According to GGA-PBEsol, a Co-on-Ru substitution in marcasite-type RuSb2 in Pnnm (1 out of 8) has a lattice constant a of 5.921 Å, a lattice constant b of 6.631 Å, a lattice constant c of 3.188 Å, a mean distance from the doped site to its 6 nearest neighbours of 2.584 Å and a change in volume per atom of -0.637 %.

According to MACE-MPA-0 (machine-learned potential), P substituting for N (site 2 of 6) in Ga4ScAlN6 in Cm (1 in 18) has a substitution energy of 3.6 eV.

According to GGA-PBEsol, a (10-11)-oriented GeSb2Te4 surface in R-3m (slab thickness = 3.7 Å) has a mean distance to the nearest neighbour of 2.881 Å, a distance between the film's outermost nuclei of 3.930 Å and a shortest distance between two atoms of 2.836 Å.

According to PBE+D3(BJ), Zn6Ga2AlBN8 in P1 has a mean electron mass of 0.22 electron masses.